Crystal & Symmetry & Case & Method & Mean outward shift of the defect site's first shell of neighbours [Å] & Largest shift of a host atom [Å] \\
\hline
ordered Hf$_{0.5}$Zr$_{0.5}$N & R$\bar{3}$m & neutral nitrogen vacancy, 28 atoms per supercell & r2SCAN & 0.038 & 0.046 \\